Simulation summary

Q: What does MS-B86bl give for In4N3Te (Pm-3m, #221) (remark: doubtful: the cell and its end members may not have kept one structure)?
A: The mixing energy relative to InTe and InN in the Fm-3m structure is 753.9 meV/atom.